First-principles data

When the (100) surface of Sr2Pd2Ga in Fdd2, orthorhombic (7.6 Å thick) is calculated with HSE06 (remark: doubtful: it includes the strain energy of another functional's geometry), the γ_surf is 0.86 J/m^2.